Simulation summary

Q: What does HSE06 give for In₂S₂Se in R3̄m?
A: The minimum vertical separation between the two lowest conduction bands near the CBM (HSE06, up to 5 eV) is 2.96 eV and the limited density-of-states mass md for electrons with the HSE06 hybrid functional is 0.57 m_0.

Q: What does r2SCAN give for Ba₂O₁₂Si₃Te₂ in P2₁3?
A: The optical dielectric constant calculated with r2SCAN is 3.61.

Q: What does Meep, on r²SCAN+rVV10 with the gap of HSE06 give for B₆LiSn in Cmce?
A: The efficiency η of a metalens zone (λ = 633 nm) is 80 %.

Q: What does r2SCAN give for the (112) face of Cs₂GeSi in I4̄c2?
A: The surface energy is 0.19 J m⁻².